an adlayer of PF3 on Ni/Si-terminated NiSi(010) (axes b < a < c), 1.16 nm² cell / harmonic free energies on r2SCAN+rVV10//rev-vdW-DF2 (remark: not checked against measurements; rough, and ignores reactions) / θ_eq(300 °C, 10 Pa PF3): 0.0 per nm² / θ_eq(400 °C, 10 Pa PF3): 0.0 per nm²
NiAl(100)-Al surface carrying an atomic H adlayer, 1.0 nm² of surface per periodic cell / harmonic free energies on rev-vdW-DF2 (remark: not checked against measurements; rough, and ignores reactions) / θ_eq(200 °C, 10 Pa H2): 1.0 per nm² / θ_eq(300 °C, 10 Pa H2): 0.0 per nm² / θ_eq(400 °C, 10 Pa H2): 0.0 per nm²
PF3 overlayer on Pt(111), 1.29 nm² of surface per periodic cell / harmonic free energies on RPBE//rev-vdW-DF2 (remark: rough, and ignores reactions) / θ_eq(200 °C, 10 Pa PF3): 0.0 per nm² / θ_eq(300 °C, 10 Pa PF3): 0.0 per nm² / θ_eq(400 °C, 10 Pa PF3): 0.0 per nm²
I* adlayer on C54-TiSi2(131) (Si/Ti termination, a < b < c), 1.11 nm² of surface per periodic cell / harmonic free energies on r2SCAN+rVV10//rev-vdW-DF2 (remark: not checked against measurements; rough, and ignores reactions) / θ_eq(200 °C, 10 Pa I2): 5.4 per nm² / θ_eq(300 °C, 10 Pa I2): 5.4 per nm² / θ_eq(400 °C, 10 Pa I2): 5.4 per nm²
atomic Cl overlayer on the Al-Ru co-terminated (110) face of RuAl, 1.01 nm² of surface per periodic cell / harmonic free energies on RPBE//rev-vdW-DF2 (remark: not checked against measurements; rough, and ignores reactions) / θ_eq(200 °C, 10 Pa Cl2): 7.9 per nm² / θ_eq(300 °C, 10 Pa Cl2): 7.9 per nm² / θ_eq(400 °C, 10 Pa Cl2): 7.9 per nm²
an adlayer of NH3 on Al-terminated γ-TiAl(110), 1.37 nm² cell / harmonic free energies on RPBE//rev-vdW-DF2 (remark: not checked against measurements; rough, and ignores reactions) / θ_eq(200 °C, 10 Pa NH3): 0.0 per nm² / θ_eq(300 °C, 10 Pa NH3): 0.0 per nm² / θ_eq(400 °C, 10 Pa NH3): 0.0 per nm²
PF3 overlayer on Rh(111), 1.01 nm² of surface per periodic cell / harmonic free energies on optB88-vdW//rev-vdW-DF2 (remark: rough, and ignores reactions) / θ_eq(200 °C, 10 Pa PF3): 4.0 per nm² / θ_eq(300 °C, 10 Pa PF3): 4.0 per nm² / θ_eq(400 °C, 10 Pa PF3): 4.0 per nm²
an adlayer of atomic N on Hf/N-terminated HfN(100), 1.03 nm² cell / harmonic free energies on RPBE//rev-vdW-DF2 (remark: not checked against measurements; rough, and ignores reactions) / θ_eq(200 °C, 10 Pa N2): 0.0 per nm² / θ_eq(300 °C, 10 Pa N2): 0.0 per nm² / θ_eq(400 °C, 10 Pa N2): 0.0 per nm²
adlayer of atomic H on Al/Cu-terminated θ-CuAl2(101), 1.41 nm² of surface per periodic cell / harmonic free energies on RPBE//rev-vdW-DF2 (remark: not checked against measurements; rough, and ignores reactions) / θ_eq(200 °C, 10 Pa H2): 0.0 per nm² / θ_eq(300 °C, 10 Pa H2): 0.0 per nm² / θ_eq(400 °C, 10 Pa H2): 0.0 per nm²
adsorbed NH3 on the Co/Si-terminated (110) surface of CoSi2, 1.21 nm² of surface per periodic cell / harmonic free energies on RPBE//rev-vdW-DF2 (remark: not checked against measurements; rough, and ignores reactions) / θ_eq(200 °C, 10 Pa NH3): 0.0 per nm² / θ_eq(300 °C, 10 Pa NH3): 0.0 per nm² / θ_eq(400 °C, 10 Pa NH3): 0.0 per nm²
atomic Cl overlayer on the Si-Ti co-terminated (0001) face of Ti5Si3, 1.44 nm² of surface per periodic cell / harmonic free energies on rev-vdW-DF2 (remark: not checked against measurements; rough, and ignores reactions; a lower bound, as no denser layer was counted) / θ_eq(200 °C, 10 Pa Cl2): 11.1 per nm² / θ_eq(300 °C, 10 Pa Cl2): 8.3 per nm² / θ_eq(400 °C, 10 Pa Cl2): 8.3 per nm²
an adlayer of atomic I on Si-terminated NiSi2(111), 1.15 nm² cell / harmonic free energies on optB88-vdW//rev-vdW-DF2 (remark: not checked against measurements; rough, and ignores reactions) / θ_eq(400 °C, 10 Pa I2): 6.1 per nm²
overlayer of Br atoms on the mixed Mo/Si termination of tetragonal MoSi2(110), 1.25 nm² of surface per periodic cell / harmonic free energies on RPBE//rev-vdW-DF2 (remark: not checked against measurements; rough, and ignores reactions) / θ_eq(200 °C, 10 Pa Br2): 5.6 per nm² / θ_eq(300 °C, 10 Pa Br2): 5.6 per nm² / θ_eq(400 °C, 10 Pa Br2): 5.6 per nm²
layer of Cl adatoms on ScSi(010) with Sc/Si termination (c < a < b setting), 1.16 nm² of surface per periodic cell / harmonic free energies on r2SCAN+rVV10//rev-vdW-DF2 (remark: not checked against measurements; rough, and ignores reactions; a lower bound, as no denser layer was counted) / θ_eq(200 °C, 10 Pa Cl2): 10.3 per nm² / θ_eq(300 °C, 10 Pa Cl2): 10.3 per nm² / θ_eq(400 °C, 10 Pa Cl2): 10.3 per nm²
O adlayer on the Ni(111) surface, 0.85 nm² of surface per periodic cell / harmonic free energies on r2SCAN+rVV10//rev-vdW-DF2 (remark: not checked against measurements; rough, and ignores reactions; a lower bound, as no denser layer was counted) / θ_eq(200 °C, 10 Pa O2): 14.2 per nm² / θ_eq(300 °C, 10 Pa O2): 11.8 per nm² / θ_eq(400 °C, 10 Pa O2): 11.8 per nm²
PF3 overlayer on Ir(111), 1.03 nm² of surface per periodic cell / harmonic free energies on r2SCAN+rVV10//rev-vdW-DF2 (remark: rough, and ignores reactions) / θ_eq(200 °C, 10 Pa PF3): 3.9 per nm² / θ_eq(300 °C, 10 Pa PF3): 3.9 per nm² / θ_eq(400 °C, 10 Pa PF3): 3.9 per nm²
adlayer of NH3 on Si-terminated IrSi(011) (axes b < a < c), 1.57 nm² of surface per periodic cell / harmonic free energies on rev-vdW-DF2 (remark: not checked against measurements; rough, and ignores reactions) / θ_eq(200 °C, 10 Pa NH3): 0.6 per nm² / θ_eq(300 °C, 10 Pa NH3): 0.0 per nm² / θ_eq(400 °C, 10 Pa NH3): 0.0 per nm²
an adlayer of NH3 on Mo(110), 1.12 nm² cell / harmonic free energies on optB88-vdW//rev-vdW-DF2 (remark: rough, and ignores reactions) / θ_eq(200 °C, 10 Pa NH3): 0.0 per nm² / θ_eq(300 °C, 10 Pa NH3): 0.0 per nm² / θ_eq(400 °C, 10 Pa NH3): 0.0 per nm²
layer of F adatoms on Si-terminated ZrSi2(021) (lattice parameters c < a < b), 0.92 nm² of surface per periodic cell / harmonic free energies on RPBE//rev-vdW-DF2 (remark: not checked against measurements; rough, and ignores reactions; a lower bound, as no denser layer was counted) / θ_eq(200 °C, 10 Pa F2): 18.6 per nm² / θ_eq(300 °C, 10 Pa F2): 18.6 per nm² / θ_eq(400 °C, 10 Pa F2): 18.6 per nm²
an adlayer of atomic N on Si-terminated HfSi(210) (axes b < c < a), 1.07 nm² cell / harmonic free energies on r2SCAN+rVV10//rev-vdW-DF2 (remark: not checked against measurements; rough, and ignores reactions; a lower bound, as no denser layer was counted) / θ_eq(200 °C, 10 Pa N2): 15.9 per nm² / θ_eq(300 °C, 10 Pa N2): 15.9 per nm² / θ_eq(400 °C, 10 Pa N2): 15.9 per nm²
Mo5Si3(110)-Si surface carrying an atomic I adlayer, 1.01 nm² of surface per periodic cell / harmonic free energies on optB88-vdW//rev-vdW-DF2 (remark: not checked against measurements; rough, and ignores reactions) / θ_eq(200 °C, 10 Pa I2): 7.0 per nm² / θ_eq(300 °C, 10 Pa I2): 7.0 per nm² / θ_eq(400 °C, 10 Pa I2): 6.0 per nm²
adlayer of NH3 on Si-terminated PtSi(011) (axes b < a < c), 1.58 nm² of surface per periodic cell / harmonic free energies on optB88-vdW//rev-vdW-DF2 (remark: not checked against measurements; rough, and ignores reactions) / θ_eq(200 °C, 10 Pa NH3): 0.0 per nm² / θ_eq(300 °C, 10 Pa NH3): 0.0 per nm² / θ_eq(400 °C, 10 Pa NH3): 0.0 per nm²
an adlayer of NH3 on Cu(111), 0.9 nm² cell / harmonic free energies on rev-vdW-DF2 (remark: rough, and ignores reactions) / θ_eq(200 °C, 10 Pa NH3): 0.0 per nm² / θ_eq(300 °C, 10 Pa NH3): 0.0 per nm² / θ_eq(400 °C, 10 Pa NH3): 0.0 per nm²
an adlayer of NH3 on Co(0001), 0.85 nm² cell / harmonic free energies on r2SCAN+rVV10//rev-vdW-DF2 (remark: not checked against measurements; rough, and ignores reactions) / θ_eq(200 °C, 10 Pa NH3): 0.0 per nm² / θ_eq(300 °C, 10 Pa NH3): 0.0 per nm² / θ_eq(400 °C, 10 Pa NH3): 0.0 per nm²